Computed values

formula; case; theory; wavenumber of the lowest-lying optical phonon at the Brillouin zone centre (negative if imaginary) [cm⁻¹]
zinc-blende gallium(III) antimonide; -1.5% equibiaxial strain in (111); CHGNet 0.3.0+D3(BJ) (machine-learned potential); 118.1